Computed values

Task: estimate the transition-state theory on RPBE result for a single Rh adatom on one layer of pseudomorphic Rh on Cu(111) (remark: not checked against measurements; the program warned about an electronic state; the added element's arrangement is assumed; the prefactor is assumed, and may be tenfold off).
Answer: site-to-site jump frequency per path along the easiest direction at 25 °C 3.4e+10 s⁻¹ and site-to-site jump frequency per path along the easiest direction at 100 °C 1.2e+11 s⁻¹